Calculated properties

Crystal, Theory, Remark, Shortest bond from adsorbate Ir to surface Ir [Å], Shortest bond from adsorbate C to surface Ir [Å], Longest Ir-C bond length within the adsorbate [Å], Longest C-C bond length within the adsorbate [Å], Longest C-O bond length within the adsorbate [Å]
Ir(CH₂CCH₂)(CO)₃ on the (211) surface of iridium, rev-vdW-DF2, "some starts fell apart, so it may be short-lived", 2.73, 1.92, 2.29, 1.47, 1.19